First-principles data

At the LDA (VWN) level, ZrHf2CN2 (#107) shows a N(E) within ~0.2 eV of E_F of 0.248 states/eV per atom.
According to DFT (r2SCAN), Ni5Zr (#65) (under uniaxial strain of -0.8% in the [010] direction) (remark: without LO-TO splitting) has a maximum zone-center phonon frequency (no LO-TO splitting) of 264 cm-1.
According to PET-MAD-S 1.6 (machine-learned potential), Ge6S3Se2Te (C2/m) (remark: without LO-TO splitting) has a maximum zone-center phonon frequency (no LO-TO splitting) of 247 cm-1.
According to r2SCAN+SOC, Mg4Pt2GaGe (P-6m2) has a N(E) within ~0.2 eV of E_F of 0.152 states/eV per atom.
According to WC, TiSi4TaC6 (P3m1) (remark: doubtful: the average over energy may be far from the value at the Fermi level itself, and can even change the other way) has a N(E) within ~0.4 eV of E_F of 0.174 states/eV per atom.
At the SevenNet-0 (machine-learned potential) level, InCu5 (#189) (remark: without LO-TO splitting) shows a maximum zone-center phonon frequency (no LO-TO splitting) of 220 cm-1.
At the AM05 level, MoTi2ZrGe2 (#99) shows a N(E) within ~0.2 eV of E_F of 0.635 states/eV per atom.
According to revTPSS, SnCaTe2 (#123) (-1.5% equibiaxial strain in (001)) has a strain energy per atom of 5.589 meV atom⁻¹ and a mean in-plane stress (negative in compression) of -1.900 GPa.